According to r²SCAN, δ-AuSn (10-10) (space group P6_3/mmc, hexagonal) has a work function Φ of 4.32 eV.
According to HSE06, MgZnTeSe (space group P3m1, trigonal) has a calculated minimum vertical gap between the valence and conduction bands of 2.54 eV.
According to r²SCAN, Ga2GeSe (110) (space group I-42d, tetragonal) has a surface energy per unit area of 0.63 J/m².
At the r2SCAN with independent particles and HSE06's gap, at 589 nm level, RbPbIO6 (space group P312, trigonal) shows an optical birefringence at λ = 589 nm (provided ħω is below the direct bandgap) of 0.117 and an index of refraction at λ = 589 nm (if hν is below the direct bandgap) of 1.83.
At the a fit to the RPA's screening (on r2SCAN's bands) level, CdAlSbS (space group Cc) shows a range-separation parameter μ of 1.17 Å⁻¹.
At the r2SCAN+rVV10 level, Sb3TeS2 (space group P-3m1) shows a total magnetic moment per atom of 0.00 μB/atom.
According to Meep, on r2SCAN with the gap of HSE06, Ba3ZnO4 (space group Pnma, orthorhombic) has a wire-grid polarisation extinction ratio for 248 nm light of 5.3 dB and a WGP transmittance at 248 nm of 80 %.
According to r2SCAN, for the best-conducting or the mean polarisation, Rh3Te8 (space group R-3, rhombohedral) (remark: above a zero of ε1 at 0.55 eV that is too damped to count) has a lowest plasmon energy for the most conductive or the average polarisation of 18.92 eV.